First-principles data

At the harmonic transition-state theory on optB88-vdW//rev-vdW-DF2 level, N2H4(ads) → NH2NH(ads) + H(ads) on Ru(0001) at a PhEt precoverage of 1.3 nm⁻² (1.59 nm² cell, PhEt: ethylbenzene) (remark: the same calculation in rev-vdW-DF2 missed its lab check on clean surfaces' barriers) shows a log10(kf/s⁻¹) at 200 °C of 6.2, a log10(kf/s⁻¹) at 300 °C of 7.5, a log10(kf/s⁻¹) at 400 °C of 8.4 and a log₁₀(k_−1/s⁻¹), reverse step, per site with θ = 1 for each reacting adsorbate, T = 300 °C of 0.4.
According to harmonic transition-state theory on rev-vdW-DF2, the reaction Mo((CH3)3CNH)N* + H* → MoN* + (CH3)3CNH2* on Mo/N-terminated β-Mo2N(001) (remark: this method missed its lab check on barriers; the saddle is only one stage's, and another may be higher; DFT didn't follow the whole path) has a base-10 logarithm of the per-site forward rate constant in s⁻¹ at 200 °C and unit coverages of -7.9, a base-10 logarithm of the per-site forward rate constant in s⁻¹ at 300 °C and unit coverages of -4.2, a base-10 logarithm of the per-site forward rate constant in s⁻¹ at 400 °C and unit coverages of -1.6 and a log₁₀(k_−1/s⁻¹), reverse step, per site with θ = 1 for each reacting adsorbate, T = 300 °C of 4.7.
According to harmonic transition-state theory on RPBE//rev-vdW-DF2, the bond scission of adsorbed CHC that gives C2* and H* on rhodium (111) has a log10(kf/s⁻¹) at 200 °C of 0.3, a log10(kf/s⁻¹) at 300 °C of 2.6, a log10(kf/s⁻¹) at 400 °C of 4.2 and a log₁₀(k_−1/s⁻¹), reverse step, per site with θ = 1 for each reacting adsorbate, T = 300 °C of 6.9.
According to harmonic transition-state theory on optB88-vdW//rev-vdW-DF2, the bond scission of adsorbed Ir(CH2CHCH2)2 that gives Ir(CH2CHCH2)(CH2CCH2)* and H* on iridium (211) (remark: the same calculation in rev-vdW-DF2 missed its lab check on barriers) has a log10(kf/s⁻¹) at 200 °C of 7.1, a log10(kf/s⁻¹) at 300 °C of 8.1, a log10(kf/s⁻¹) at 400 °C of 8.9 and a log₁₀(k_−1/s⁻¹), reverse step, per site with θ = 1 for each reacting adsorbate, T = 300 °C of 4.6.
At the harmonic transition-state theory on rev-vdW-DF2 level, the reaction Al(N(CH3)2)F2* → AlF2* + N(CH3)2* on Al/Rh-terminated RhAl(110) (remark: this method missed its lab check on barriers) shows a log10(kf/s⁻¹) at 200 °C of 5.1, a log10(kf/s⁻¹) at 300 °C of 6.5, a log10(kf/s⁻¹) at 400 °C of 7.5, a log₁₀(k_−1/s⁻¹), reverse step, per site with θ = 1 for each reacting adsorbate, T = 300 °C of 9.4 and a log10 of the reactive sticking probability at 300 °C of 0.0.
According to harmonic transition-state theory on optB88-vdW//rev-vdW-DF2, the step in which adsorbed WO(OH) and adsorbed H react to give adsorbed WO and adsorbed H2O on W(110) (remark: the same calculation in rev-vdW-DF2 missed its lab check on barriers; the saddle is only one stage's, and another may be higher; DFT didn't follow the whole path) has a base-10 logarithm of the per-site forward rate constant in s⁻¹ at 200 °C and unit coverages of -13.1, a base-10 logarithm of the per-site forward rate constant in s⁻¹ at 300 °C and unit coverages of -8.3, a base-10 logarithm of the per-site forward rate constant in s⁻¹ at 400 °C and unit coverages of -4.9 and a log₁₀(k_−1/s⁻¹), reverse step, per site with θ = 1 for each reacting adsorbate, T = 300 °C of 9.8.
According to harmonic transition-state theory on r²SCAN+rVV10//rev-vdW-DF2, the dissociation of adsorbed HCN into adsorbed CN and H on Ni/Si-terminated NiSi(010) (b < a < c setting) (remark: the same calculation in rev-vdW-DF2 missed its lab check on barriers; the surface itself rearranges) has a log10(kf/s⁻¹) at 200 °C of 1.2, a log10(kf/s⁻¹) at 300 °C of 3.4, a log10(kf/s⁻¹) at 400 °C of 4.9, a log₁₀(k_−1/s⁻¹), reverse step, per site with θ = 1 for each reacting adsorbate, T = 300 °C of 3.3 and a log10 of the reactive sticking probability at 300 °C of 0.0.
According to harmonic transition-state theory on r²SCAN+rVV10//rev-vdW-DF2, O atom transfer from adsorbed MoOBr3 to the Si-terminated Mo3Si(110) surface, leaving MoBr3* (remark: the same calculation in rev-vdW-DF2 missed its lab check on barriers) has a log10(kf/s⁻¹) at 200 °C of 4.2, a log10(kf/s⁻¹) at 300 °C of 5.8, a log10(kf/s⁻¹) at 400 °C of 6.9 and a log₁₀(k_−1/s⁻¹), reverse step, per site with θ = 1 for each reacting adsorbate, T = 300 °C of 4.6.
According to harmonic transition-state theory on r²SCAN+rVV10//rev-vdW-DF2, the reaction CHNH2* → NH2* + CH* on Si/Ti-terminated C54-TiSi2(131) (axes a < b < c) (remark: the same calculation in rev-vdW-DF2 missed its lab check on barriers) has a log10(kf/s⁻¹) at 200 °C of 5.2, a log10(kf/s⁻¹) at 300 °C of 6.7, a log10(kf/s⁻¹) at 400 °C of 7.7 and a log₁₀(k_−1/s⁻¹), reverse step, per site with θ = 1 for each reacting adsorbate, T = 300 °C of -1.2.
At the harmonic transition-state theory on optB88-vdW//rev-vdW-DF2 level, RhH(PF3)3* ⟶ Rh(PF3)3* + H* at the Si-terminated (011) facet of RhSi (MnP structure type, lattice constants b < a < c) (remark: the same calculation in rev-vdW-DF2 missed its lab check on barriers) shows a log10(kf/s⁻¹) at 200 °C of 13.0, a log10(kf/s⁻¹) at 300 °C of 13.0, a log10(kf/s⁻¹) at 400 °C of 13.0 and a log₁₀(k_−1/s⁻¹), reverse step, per site with θ = 1 for each reacting adsorbate, T = 300 °C of 9.9.
According to harmonic transition-state theory on optB88-vdW//rev-vdW-DF2, the dissociation of adsorbed SiClI2 into adsorbed SiClI and adsorbed I on the Ru/Si-terminated (110) surface of CsCl-type RuSi (remark: the same calculation in rev-vdW-DF2 missed its lab check on barriers) has a log10(kf/s⁻¹) at 200 °C of 7.4, a log10(kf/s⁻¹) at 300 °C of 8.3, a log10(kf/s⁻¹) at 400 °C of 8.9 and a log₁₀(k_−1/s⁻¹), reverse step, per site with θ = 1 for each reacting adsorbate, T = 300 °C of 8.8.
At the harmonic transition-state theory on rev-vdW-DF2 level, MoO(OH)F2(ads) → MoOF2(ads) + OH(ads) on Mo(110) (remark: this method missed its lab check on barriers; the saddle has no imaginary mode on a rigid slab) shows a log10(kf/s⁻¹) at 200 °C of 9.1, a log10(kf/s⁻¹) at 300 °C of 9.9, a log10(kf/s⁻¹) at 400 °C of 10.4 and a log₁₀(k_−1/s⁻¹), reverse step, per site with θ = 1 for each reacting adsorbate, T = 300 °C of 6.8.
According to harmonic transition-state theory on r²SCAN+rVV10//rev-vdW-DF2, the reaction Al(N(CH3)2)3* + TiCpCl3* → Al(N(CH3)2)3Cl* + TiCpCl2* on Al-terminated γ-TiAl(110) (remark: the same calculation in rev-vdW-DF2 missed its lab check on barriers; the energy of spin polarization is rev-vdW-DF2's; close to its periodic image, so may depend on the cell's size; may be too high, as its change with spin is borrowed; the slab's lower magnetic state isn't used) has a base-10 logarithm of the per-site forward rate constant in s⁻¹ at 200 °C and unit coverages of 5.2, a base-10 logarithm of the per-site forward rate constant in s⁻¹ at 300 °C and unit coverages of 6.2, a base-10 logarithm of the per-site forward rate constant in s⁻¹ at 400 °C and unit coverages of 6.9 and a log₁₀(k_−1/s⁻¹), reverse step, per site with θ = 1 for each reacting adsorbate, T = 300 °C of -0.5.
At the harmonic transition-state theory on r²SCAN+rVV10//rev-vdW-DF2 level, the elementary step *IrCl(CO)3 + *SiCl3 → *Ir(CO)3 + *SiCl4 on the Si-terminated (011) surface of IrSi (b < a < c setting) (remark: the same calculation in rev-vdW-DF2 missed its lab check on barriers; the surface itself rearranges; only an estimate, as no saddle converged) shows a base-10 logarithm of the per-site forward rate constant in s⁻¹ at 200 °C and unit coverages of -7.3, a base-10 logarithm of the per-site forward rate constant in s⁻¹ at 300 °C and unit coverages of -3.7, a base-10 logarithm of the per-site forward rate constant in s⁻¹ at 400 °C and unit coverages of -1.2 and a log₁₀(k_−1/s⁻¹), reverse step, per site with θ = 1 for each reacting adsorbate, T = 300 °C of 4.7.
According to harmonic transition-state theory on r²SCAN+rVV10//rev-vdW-DF2, the reaction ScBr2* + H* → ScBr* + HBr* on the Al/Sc-terminated Al3Sc(111) surface (remark: the same calculation in rev-vdW-DF2 missed its lab check on barriers; no saddle was found on the path) has a base-10 logarithm of the per-site forward rate constant in s⁻¹ at 200 °C and unit coverages of -18.1, a base-10 logarithm of the per-site forward rate constant in s⁻¹ at 300 °C and unit coverages of -12.3, a base-10 logarithm of the per-site forward rate constant in s⁻¹ at 400 °C and unit coverages of -8.2 and a log₁₀(k_−1/s⁻¹), reverse step, per site with θ = 1 for each reacting adsorbate, T = 300 °C of 12.2.
According to harmonic transition-state theory on rev-vdW-DF2, the dissociation of adsorbed CH2NH2 into adsorbed CHNH2 and H on the Hf/N-terminated HfN(100) surface (remark: this method missed its lab check on barriers; the program warned about an electronic state) has a log10(kf/s⁻¹) at 200 °C of -1.3, a log10(kf/s⁻¹) at 300 °C of 1.3, a log10(kf/s⁻¹) at 400 °C of 3.2 and a log₁₀(k_−1/s⁻¹), reverse step, per site with θ = 1 for each reacting adsorbate, T = 300 °C of 9.5.
According to harmonic transition-state theory on optB88-vdW//rev-vdW-DF2, the formation of Al* and N(CH3)3* from Al(N(CH3)3)* over the Al-terminated (100) facet of RuAl (remark: the same calculation in rev-vdW-DF2 missed its lab check on barriers; only an estimate, as no saddle converged) has a log10(kf/s⁻¹) at 200 °C of 11.2, a log10(kf/s⁻¹) at 300 °C of 11.5 and a log10(kf/s⁻¹) at 400 °C of 11.7.
According to harmonic transition-state theory on optB88-vdW//rev-vdW-DF2, the reaction CO* → C* + O* on Si-terminated tetragonal MoSi2(112) (remark: the same calculation in rev-vdW-DF2 missed its lab check on barriers; the surface itself rearranges) has a log10(kf/s⁻¹) at 200 °C of 4.6, a log10(kf/s⁻¹) at 300 °C of 5.9, a log10(kf/s⁻¹) at 400 °C of 6.8, a log₁₀(k_−1/s⁻¹), reverse step, per site with θ = 1 for each reacting adsorbate, T = 300 °C of 0.7 and a log10 of the reactive sticking probability at 300 °C of -4.1.
According to harmonic transition-state theory on rev-vdW-DF2, the reaction AlH(dmap)* → Al(dmap)* + H* on Al/Ni-terminated NiAl(110) (dmap: 1-dimethylamino-2-propoxide) (remark: this method missed its lab check on barriers) has a log10(kf/s⁻¹) at 200 °C of 11.9, a log10(kf/s⁻¹) at 300 °C of 12.3, a log10(kf/s⁻¹) at 400 °C of 12.5 and a log₁₀(k_−1/s⁻¹), reverse step, per site with θ = 1 for each reacting adsorbate, T = 300 °C of 11.3.
According to harmonic transition-state theory on RPBE//rev-vdW-DF2, the reaction SiHCl2* → SiHCl* + Cl* on Ni(111) has a log10(kf/s⁻¹) at 200 °C of 11.4, a log10(kf/s⁻¹) at 300 °C of 11.6, a log10(kf/s⁻¹) at 400 °C of 11.7 and a log₁₀(k_−1/s⁻¹), reverse step, per site with θ = 1 for each reacting adsorbate, T = 300 °C of 8.3.
According to harmonic transition-state theory on optB88-vdW//rev-vdW-DF2, CH2C* → CHC* + H* on Si-terminated HfSi(210) (b < c < a) (remark: the same calculation in rev-vdW-DF2 missed its lab check on barriers) has a log10(kf/s⁻¹) at 200 °C of 2.4, a log10(kf/s⁻¹) at 300 °C of 4.3, a log10(kf/s⁻¹) at 400 °C of 5.6 and a log₁₀(k_−1/s⁻¹), reverse step, per site with θ = 1 for each reacting adsorbate, T = 300 °C of 9.0.
At the harmonic transition-state theory on RPBE//rev-vdW-DF2 level, the dissociation of adsorbed AlH(CH2CHCH2) into adsorbed Al(CH2CHCH2) and H on the Al/Co-terminated CoAl(110) surface shows a log10(kf/s⁻¹) at 200 °C of 12.9, a log10(kf/s⁻¹) at 300 °C of 13.0, a log10(kf/s⁻¹) at 400 °C of 13.0 and a log₁₀(k_−1/s⁻¹), reverse step, per site with θ = 1 for each reacting adsorbate, T = 300 °C of 8.4.
According to harmonic transition-state theory on optB88-vdW//rev-vdW-DF2, CH3C(CH2)(CH3)NH2(ads) → CH3C(CH2)CH3(ads) + NH2(ads) on Cu(111) (remark: the same calculation in rev-vdW-DF2 missed its lab check on barriers) has a log10(kf/s⁻¹) at 200 °C of 4.0, a log10(kf/s⁻¹) at 300 °C of 5.9, a log10(kf/s⁻¹) at 400 °C of 7.2 and a log₁₀(k_−1/s⁻¹), reverse step, per site with θ = 1 for each reacting adsorbate, T = 300 °C of 4.0.
According to harmonic transition-state theory on rev-vdW-DF2, the reaction Ti(CH3CH(CH3)O)(NH3)* → Ti(CH3CH(CH3)O)(NH2)* + H* on N/Ti-terminated TiN(100) (remark: this method missed its lab check on barriers; the barrier may be too low, as DFT didn't follow the whole path) has a log10(kf/s⁻¹) at 200 °C of 10.0, a log10(kf/s⁻¹) at 300 °C of 10.4, a log10(kf/s⁻¹) at 400 °C of 10.7 and a log₁₀(k_−1/s⁻¹), reverse step, per site with θ = 1 for each reacting adsorbate, T = 300 °C of 2.7.
According to harmonic transition-state theory on optB88-vdW//rev-vdW-DF2, the dissociation of adsorbed CH3I into adsorbed CH3 and I on the Al/Ir-terminated IrAl(110) surface (remark: the same calculation in rev-vdW-DF2 missed its lab check on barriers) has a log10(kf/s⁻¹) at 200 °C of 4.5, a log10(kf/s⁻¹) at 300 °C of 6.0, a log10(kf/s⁻¹) at 400 °C of 7.0, a log₁₀(k_−1/s⁻¹), reverse step, per site with θ = 1 for each reacting adsorbate, T = 300 °C of -3.8 and a log10 of the reactive sticking probability at 300 °C of -1.9.
At the harmonic transition-state theory on optB88-vdW//rev-vdW-DF2 level, the reaction TiI4* + AlI2* → AlI3* + TiI3* on Al-terminated Al3Ti(110) (remark: the same calculation in rev-vdW-DF2 missed its lab check on barriers; close to its periodic image, so may depend on the cell's size; further bonds break past the saddle) shows a base-10 logarithm of the per-site forward rate constant in s⁻¹ at 200 °C and unit coverages of 9.9, a base-10 logarithm of the per-site forward rate constant in s⁻¹ at 300 °C and unit coverages of 10.4, a base-10 logarithm of the per-site forward rate constant in s⁻¹ at 400 °C and unit coverages of 10.7 and a log₁₀(k_−1/s⁻¹), reverse step, per site with θ = 1 for each reacting adsorbate, T = 300 °C of 9.4.
According to harmonic transition-state theory on r²SCAN+rVV10//rev-vdW-DF2, CH2NH2_ad → CH2NH_ad + H_ad on PtSi (011) (Si-terminated, axes b < a < c) (remark: the same calculation in rev-vdW-DF2 missed its lab check on barriers) has a log10(kf/s⁻¹) at 200 °C of 4.2, a log10(kf/s⁻¹) at 300 °C of 5.7, a log10(kf/s⁻¹) at 400 °C of 6.7 and a log₁₀(k_−1/s⁻¹), reverse step, per site with θ = 1 for each reacting adsorbate, T = 300 °C of -0.8.
At the harmonic transition-state theory on r²SCAN+rVV10//rev-vdW-DF2 level, the reaction CoCp(CO)2* → Co(cyclo[CCHCHCHCH])(CO)2* + H* on Si-terminated CoSi2(111) precovered with 1.3 Co(Cp) per nm² (1.49 nm² cell) (remark: the same calculation in rev-vdW-DF2 missed its lab check on clean surfaces' barriers; an adsorbed state may be short-lived) shows a log10(kf/s⁻¹) at 200 °C of 6.6, a log10(kf/s⁻¹) at 300 °C of 7.6 and a log10(kf/s⁻¹) at 400 °C of 8.4.
At the harmonic transition-state theory on r²SCAN+rVV10//rev-vdW-DF2 level, the dissociation of adsorbed SiHN(CH3)2 to adsorbed N(CH3)2 and SiH on Si-terminated TiSi(210) (lattice constants b < c < a) (remark: the same calculation in rev-vdW-DF2 missed its lab check on barriers) shows a log10(kf/s⁻¹) at 200 °C of 2.9, a log10(kf/s⁻¹) at 300 °C of 4.8, a log10(kf/s⁻¹) at 400 °C of 6.2 and a log₁₀(k_−1/s⁻¹), reverse step, per site with θ = 1 for each reacting adsorbate, T = 300 °C of 10.0.
According to harmonic transition-state theory on RPBE//rev-vdW-DF2, the reaction Al(Me-amd)* → Al* + Me-amd* on Al-terminated θ-CuAl2(001) precovered with 10.9 Al per nm² (1.46 nm² cell, Me-amd: N,N'-dimethylacetamidinate) (remark: the surface itself rearranges; the saddle has no imaginary mode on a rigid slab) has a log10(kf/s⁻¹) at 200 °C of 4.9, a log10(kf/s⁻¹) at 300 °C of 6.3 and a log10(kf/s⁻¹) at 400 °C of 7.3.
According to harmonic transition-state theory on optB88-vdW//rev-vdW-DF2, the reaction C2H2* → CHC* + H* on Co(0001) (remark: the same calculation in rev-vdW-DF2 missed its lab check on barriers) has a log10(kf/s⁻¹) at 200 °C of 4.3, a log10(kf/s⁻¹) at 300 °C of 5.9, a log10(kf/s⁻¹) at 400 °C of 7.1, a log₁₀(k_−1/s⁻¹), reverse step, per site with θ = 1 for each reacting adsorbate, T = 300 °C of 7.5 and a log10 of the reactive sticking probability at 300 °C of 0.0.